DFT results

According to DFT (r2SCAN), Li5SbO5 (space group C2/m) has a G-modulus of 71.8 GPa, a Young's modulus of elasticity of 175 GPa, a lateral contraction ratio ν of 0.22, a ρ_calc of 3.69 g/cm3, an incompressibility K of 102 GPa and a universal elastic anisotropy index of 0.42.
According to DFT (r2SCAN), La3B2N5 (space group P21/c) has a G-modulus of 71.0 GPa, a Young's modulus of elasticity of 180 GPa, a lateral contraction ratio ν of 0.27, a ρ_calc of 6.16 g/cm3, an incompressibility K of 130 GPa and a universal elastic anisotropy index of 0.05. Measurements on La3B2N5 (monoclinic) find a density of 6.162 g/cm³ (X-ray density).
At the r2SCAN+rVV10 level, Y6SbAs2Se3 (space group C2/m) shows a G-modulus of 50.4 GPa, a Young's modulus of elasticity of 125 GPa, a lateral contraction ratio ν of 0.24, a ρ_calc of 5.78 g/cm3, an incompressibility K of 79.3 GPa and a universal elastic anisotropy index of 0.97.
At the DFT (r2SCAN) level, KH2PO4 (space group P-1) shows a G-modulus of 15.0 GPa, a Young's modulus of elasticity of 38.2 GPa, a lateral contraction ratio ν of 0.28, a ρ_calc of 2.33 g/cm3, an incompressibility K of 27.0 GPa and a universal elastic anisotropy index of 0.74. As measured, KH2PO4 (I-42d) has a Poisson's ratio of 0.23 (single crystal) and a density of 2.34 g/cm³ (single crystal, 293 K). As measured, KH2PO4 (tetragonal, I-42d) has a bulk modulus of 26.7 GPa (single crystal, 293 K, Reuss value from single-crystal elastic constants).
According to DFT (r2SCAN), YIrSn (space group P-62m) has a G-modulus of 44.0 GPa, a Young's modulus of elasticity of 119 GPa, a lateral contraction ratio ν of 0.35, a ρ_calc of 10.5 g/cm3, an incompressibility K of 128 GPa and a universal elastic anisotropy index of 1.4.
At the r2SCAN+rVV10 level, K2PuCl5 (space group Pnma) shows a G-modulus of 13.5 GPa, a Young's modulus of elasticity of 34.2 GPa, a lateral contraction ratio ν of 0.26, a ρ_calc of 3.87 g/cm3, an incompressibility K of 23.2 GPa and a universal elastic anisotropy index of 0.37.
According to DFT (r2SCAN), BaBi2Al2O7 (space group R32) has a G-modulus of 20.9 GPa, a Young's modulus of elasticity of 55.9 GPa, a lateral contraction ratio ν of 0.34, a ρ_calc of 5.63 g/cm3, an incompressibility K of 55.6 GPa and a universal elastic anisotropy index of 0.81.
According to DFT (r2SCAN), Gd2Ru3Ge5 (space group Ibam) has a G-modulus of 75.8 GPa, a Young's modulus of elasticity of 194 GPa, a lateral contraction ratio ν of 0.28, a ρ_calc of 9.20 g/cm3, an incompressibility K of 146 GPa and a universal elastic anisotropy index of 0.13.
According to DFT (r2SCAN), YIrC2 (space group Amm2) has a G-modulus of 77.4 GPa, a Young's modulus of elasticity of 202 GPa, a lateral contraction ratio ν of 0.31, a ρ_calc of 9.34 g/cm3, an incompressibility K of 151 GPa and a universal elastic anisotropy index of 1.2.
At the DFT (r2SCAN) level, Ti2FePt9 (space group P4/mmm) shows a G-modulus of 111 GPa, a Young's modulus of elasticity of 290 GPa, a lateral contraction ratio ν of 0.31, a ρ_calc of 17.7 g/cm3, an incompressibility K of 255 GPa and a universal elastic anisotropy index of 0.32.
According to r2SCAN+rVV10, yttrium chloride (space group C2/m) has a G-modulus of 6.3 GPa, a Young's modulus of elasticity of 16.1 GPa, a lateral contraction ratio ν of 0.29, a ρ_calc of 2.71 g/cm3, an incompressibility K of 11.7 GPa and a universal elastic anisotropy index of 0.85. In the lab, it shows a density of 2.67 g/cm³.
At the DFT (r2SCAN) level, SrFe2Al9 (space group P6/mmm) shows a G-modulus of 51.7 GPa, a Young's modulus of elasticity of 128 GPa, a lateral contraction ratio ν of 0.24, a ρ_calc of 3.46 g/cm3, an incompressibility K of 80.9 GPa and a universal elastic anisotropy index of 0.51.